First-principles data

crystal & system & functional & remark & adsorption energy penalty vs. the clean surface (positive = weaker binding) [eV] \\
\hline
CH₂CH₂OH adsorbed on the (0001) face of ruthenium after preadsorption of 1.9 C5H4CH3 groups per nm² & 1.59 nm² surface supercell & r2SCAN+rVV10//rev-vdW-DF2 & the same calculation in rev-vdW-DF2 missed its lab check on clean surfaces; the clean surface's cell may differ in width & 0.34 \\
H₂O on Ir(111) at an initial Cp coverage of 1.9 nm⁻² & 1.61 nm² surface supercell & r2SCAN+rVV10//rev-vdW-DF2 & the same calculation in rev-vdW-DF2 missed its lab check on clean surfaces; the layer rearranges into a lower form than its reference; the clean surface's cell may differ in width; it binds differently on the clean surface & 0.17 \\